Simulation summary

We ran r2SCAN on ordered MgSe0.5S0.5 [#115] and found that its Debye mean of the sound speeds is 2.96 km/s, its highest sound speed in any direction is 5.85 km/s, its lowest sound speed in any direction is 1.98 km/s, its acoustic impedance of a polycrystal is 14.8 MRayl and its least lattice thermal conductivity at 300 K by Cahill's model is 0.65 W/(m K).

We ran r2SCAN+U on wolframite-type MnMoO4 [#13] and found that its Debye mean of the sound speeds is 3.06 km/s, its highest sound speed in any direction is 7.24 km/s, its lowest sound speed in any direction is 1.33 km/s, its acoustic impedance of a polycrystal is 30.8 MRayl and its least lattice thermal conductivity at 300 K by Cahill's model is 1.07 W/(m K).

When InGa2N3 [#36] is calculated with r2SCAN, the Debye mean of the sound speeds is 4.15 km/s, the highest sound speed in any direction is 7.06 km/s, the lowest sound speed in any direction is 3.48 km/s, the acoustic impedance of a polycrystal is 43.9 MRayl and the least lattice thermal conductivity at 300 K by Cahill's model is 1.20 W/(m K).

We ran r2SCAN on Zn2GeSiN4 [#31] and found that its Debye mean of the sound speeds is 4.96 km/s, its highest sound speed in any direction is 8.77 km/s, its lowest sound speed in any direction is 4.07 km/s, its acoustic impedance of a polycrystal is 44.0 MRayl and its least lattice thermal conductivity at 300 K by Cahill's model is 1.44 W/(m K).

We ran r2SCAN on Sc5Co4Ag [#123] (remark: metallic, and in good metals electrons carry most of the heat) and found that its Debye mean of the sound speeds is 3.49 km/s, its highest sound speed in any direction is 5.61 km/s, its lowest sound speed in any direction is 3.07 km/s, its acoustic impedance of a polycrystal is 31.3 MRayl and its least lattice thermal conductivity at 300 K by Cahill's model is 0.90 W/(m K).

We ran r2SCAN on BiCuPdSe3 [#19] and found that its Debye mean of the sound speeds is 1.73 km/s, its highest sound speed in any direction is 3.40 km/s, its lowest sound speed in any direction is 1.15 km/s, its acoustic impedance of a polycrystal is 22.9 MRayl and its least lattice thermal conductivity at 300 K by Cahill's model is 0.41 W/(m K).

When Ag2ZnSiS4 [Pc] is calculated with r2SCAN, the Debye mean of the sound speeds is 2.43 km/s, the highest sound speed in any direction is 5.17 km/s, the lowest sound speed in any direction is 1.97 km/s, the acoustic impedance of a polycrystal is 20.3 MRayl and the least lattice thermal conductivity at 300 K by Cahill's model is 0.62 W/(m K).

We ran r2SCAN on CN [#58] and found that its Debye mean of the sound speeds is 10.78 km/s, its highest sound speed in any direction is 18.86 km/s, its lowest sound speed in any direction is 7.63 km/s, its acoustic impedance of a polycrystal is 53.9 MRayl and its least lattice thermal conductivity at 300 K by Cahill's model is 1.86 W/(m K).

We ran r2SCAN on melilite-type Sr2ZnSi2O7 and found that its Debye mean of the sound speeds is 3.78 km/s, its highest sound speed in any direction is 6.60 km/s, its lowest sound speed in any direction is 3.23 km/s, its acoustic impedance of a polycrystal is 25.7 MRayl and its least lattice thermal conductivity at 300 K by Cahill's model is 1.07 W/(m K).

We ran r2SCAN on EuY2O4 [#227] and found that its Debye mean of the sound speeds is 3.18 km/s, its highest sound speed in any direction is 5.84 km/s, its lowest sound speed in any direction is 2.47 km/s, its acoustic impedance of a polycrystal is 32.0 MRayl and its least lattice thermal conductivity at 300 K by Cahill's model is 0.87 W/(m K).

We ran r2SCAN on Cs2PtC2 [#164] and found that its Debye mean of the sound speeds is 1.37 km/s, its highest sound speed in any direction is 7.17 km/s, its lowest sound speed in any direction is 0.79 km/s, its acoustic impedance of a polycrystal is 17.9 MRayl and its least lattice thermal conductivity at 300 K by Cahill's model is 0.38 W/(m K).

When Ga5As3Te3 [#25] is calculated with r2SCAN+rVV10, the Debye mean of the sound speeds is 2.68 km/s, the highest sound speed in any direction is 4.54 km/s, the lowest sound speed in any direction is 1.85 km/s, the acoustic impedance of a polycrystal is 23.1 MRayl and the least lattice thermal conductivity at 300 K by Cahill's model is 0.54 W/(m K).

We ran r2SCAN on Y2O2(O2) [#12] and found that its Debye mean of the sound speeds is 3.40 km/s, its highest sound speed in any direction is 7.56 km/s, its lowest sound speed in any direction is 1.47 km/s, its acoustic impedance of a polycrystal is 33.3 MRayl and its least lattice thermal conductivity at 300 K by Cahill's model is 1.07 W/(m K).

When Cu2NiTeO6 [I212121] is calculated with r2SCAN+U, the Debye mean of the sound speeds is 3.63 km/s, the highest sound speed in any direction is 6.74 km/s, the lowest sound speed in any direction is 2.83 km/s, the acoustic impedance of a polycrystal is 39.9 MRayl and the least lattice thermal conductivity at 300 K by Cahill's model is 1.21 W/(m K).

When Ga2AlAsSe3 [#8] is calculated with r2SCAN, the Debye mean of the sound speeds is 2.68 km/s, the highest sound speed in any direction is 4.84 km/s, the lowest sound speed in any direction is 1.90 km/s, the acoustic impedance of a polycrystal is 19.3 MRayl and the least lattice thermal conductivity at 300 K by Cahill's model is 0.57 W/(m K).

When Bi6CoO12 [P-1] is calculated with r2SCAN, the Debye mean of the sound speeds is 2.17 km/s, the highest sound speed in any direction is 4.08 km/s, the lowest sound speed in any direction is 1.55 km/s, the acoustic impedance of a polycrystal is 32.0 MRayl and the least lattice thermal conductivity at 300 K by Cahill's model is 0.66 W/(m K).